First-principles data

r2SCAN+rVV10 gives amorphous Si91Sr9 oxide (remark: a learned potential made the glass) an average Z*(O) of -1.63 e, an average Z*(Si) of 3.19 e and an average Z*(Sr) of 2.38 e.
r2SCAN+rVV10 gives amorphous 44.4ZrO2·32.1HfO2·14.2Al2O3·9.3Y2O3 (remark: a learned potential made the glass; this method failed its lab check; its conductivities tend to be low) a 100 K thermal conductivity by the Allen-Feldman (AF) method of 0.422 W/m-K, a 150 K thermal conductivity by the Allen-Feldman (AF) method of 0.600 W/m-K, a 200 K thermal conductivity by the Allen-Feldman (AF) method of 0.732 W/m-K, a 250 K thermal conductivity by the Allen-Feldman (AF) method of 0.827 W/m-K, a 400 K thermal conductivity by the Allen-Feldman (AF) method of 0.981 W/m-K and a 500 K thermal conductivity by the Allen-Feldman (AF) method of 1.03 W/m-K.
r2SCAN+rVV10 gives amorphous Ge15As10Te46Se29 (remark: a learned potential made the glass) a c_v (harmonic, 100 K) of 0.188 J/(g K), a c_v (harmonic, 150 K) of 0.216 J/(g K), a c_v (harmonic, 200 K) of 0.229 J/(g K), a c_v (harmonic, 250 K) of 0.236 J/(g K), a c_v (harmonic, 300 K) of 0.240 J/(g K) and a c_v (harmonic, 400 K) of 0.244 J/(g K).
r2SCAN predicts that amorphous Co63Ti14Ta12Fe11 (remark: a learned potential made the glass; some cells are partly ordered) has a c_v (harmonic, 500 K) of 0.338 J/(g K) and a c_v (harmonic, 600 K) of 0.341 J/(g K).